DFT results

GaN(0001)–Sc3In interface by r2SCAN with HSE06 band edges (remark: this method failed its lab check) => Schottky barrier Φn 0.70 eV, Schottky barrier Φp 2.46 eV
C2/c Nb2O5(111) on P63mc CdS(11-20) by r2SCAN+rVV10 with HSE06 band edges => band offset VBM(Nb2O5) − VBM(CdS) -1.43 eV, band offset CBM(Nb2O5) − CBM(CdS) 0.48 eV